{"formula": "Ru(0001), with a quarter layer of O in hcp hollows (2×2)", "case": "I atom (bonded to 3 Ru of the surface; one of 3 alike) of reacted TiI4 (split into ITi (on O and Ru) and 3 × I (on Ru)), coverage 0.99 per nm²", "xc": "RPBE ΔSCF on r²SCAN+rVV10 geometries", "remark": "its lab check passed, but had no case like this; other products may be lower", "I 3d5/2 core-level binding energy (CLBE, Fermi-level reference, aligned to one measured peak) [eV]": 619.76}
{"formula": "amorphous SiO₂ with 4.1 OH groups/nm²", "case": "I atom (bonded to Ti; one of 2 alike) of intact adsorbed TiI4, coverage 0.69 × 10¹⁴ cm⁻²", "xc": "PBEsol ΔSCF on r²SCAN+rVV10 geometries", "remark": "its lab check passed, but had no case like this; one small patch, and a learned potential made the glass; the surface is metastable, as it has a lower form", "I 3d5/2 XPS binding energy referred to the vacuum level of the surface before adsorption and calibrated to a single measured peak [eV]": 624.15}